compound; space group; method; result; expt.
2H-LiNbSe2; P63/mmc; a calculation of effective masses (r²SCAN on HSE06's structure, without spin-orbit coupling); "effective hole mass mh* along the direction of smallest mass 0.66 m_0; effective hole mass mh* along the direction of largest mass 0.67 m_0; separation ΔE between the top valence band and the next lower band at the hole band edge 0.95 eV; smallest vertical gap to the next band up among states near the conduction band edge 0.52 eV; smallest separation ΔE_min to the next band for near-edge hole states 0.56 eV; r2SCAN mean effective mass m* of the heavier carrier type 0.67 m_0"; -
AlGaIn2O6; P-6m2, No. 187; a calculation of effective masses (r²SCAN on HSE06's structure, without spin-orbit coupling); "effective hole mass mh* along the direction of smallest mass 3.57 m_0; effective hole mass mh* along the direction of largest mass 4.17 m_0; separation ΔE between the top valence band and the next lower band at the hole band edge 0.43 eV; smallest vertical gap to the next band up among states near the conduction band edge 1.82 eV; smallest separation ΔE_min to the next band for near-edge hole states 0.24 eV"; -
Al2Mg3O6; C2/m, No. 12; a calculation of effective masses (r²SCAN on HSE06's structure, without spin-orbit coupling); "effective hole mass mh* along the direction of smallest mass 0.82 m_0; effective hole mass mh* along the direction of largest mass 8.57 m_0; separation ΔE between the top valence band and the next lower band at the hole band edge 0.66 eV; smallest vertical gap to the next band up among states near the conduction band edge 3.18 eV; smallest separation ΔE_min to the next band for near-edge hole states 0.14 eV"; -
Cd2O4Si; I-4, No. 82; a calculation of effective masses (r²SCAN on HSE06's structure, without spin-orbit coupling); "effective hole mass mh* along the direction of smallest mass 2.16 m_0; separation ΔE between the top valence band and the next lower band at the hole band edge 0.50 eV; smallest vertical gap to the next band up among states near the conduction band edge 4.30 eV; smallest separation ΔE_min to the next band for near-edge hole states 0.26 eV"; -
O3PoRa; R3c, No. 161; a calculation of effective masses (r²SCAN on HSE06's structure, without spin-orbit coupling); "effective hole mass mh* along the direction of smallest mass 0.64 m_0; effective hole mass mh* along the direction of largest mass 0.87 m_0; separation ΔE between the top valence band and the next lower band at the hole band edge 1.39 eV; smallest vertical gap to the next band up among states near the conduction band edge 0.00 eV; smallest separation ΔE_min to the next band for near-edge hole states 1.25 eV"; -
zinc blende CdS; F-43m, No. 216; a calculation of effective masses (r²SCAN on HSE06+D3's structure, without spin-orbit coupling); "effective hole mass mh* along the direction of smallest mass 0.84 m_0; effective hole mass mh* along the direction of largest mass 0.84 m_0; separation ΔE between the top valence band and the next lower band at the hole band edge 0.00 eV; smallest vertical gap to the next band up among states near the conduction band edge 5.00 eV; smallest separation ΔE_min to the next band for near-edge hole states 0.00 eV"; CdS (phase not stated): hole mass 0.8 m_e (weighted average)
zinc-blende GaN; F-43m; a calculation of effective masses (r²SCAN on HSE06's structure, without spin-orbit coupling); "effective hole mass mh* along the direction of smallest mass 0.92 m_0; effective hole mass mh* along the direction of largest mass 0.92 m_0; separation ΔE between the top valence band and the next lower band at the hole band edge 0.00 eV; smallest vertical gap to the next band up among states near the conduction band edge 5.00 eV; smallest separation ΔE_min to the next band for near-edge hole states 0.00 eV"; GaN (hexagonal, P63mc): hole mass 0.8 m_e (300 K)
HfO6RaSnSr; Pmmm, No. 47; a calculation of effective masses (r²SCAN on HSE06's structure, without spin-orbit coupling); "effective hole mass mh* along the direction of smallest mass 1.44 m_0; effective hole mass mh* along the direction of largest mass 2.72 m_0; separation ΔE between the top valence band and the next lower band at the hole band edge 0.01 eV; smallest vertical gap to the next band up among states near the conduction band edge 1.03 eV; smallest separation ΔE_min to the next band for near-edge hole states 0.00 eV"; -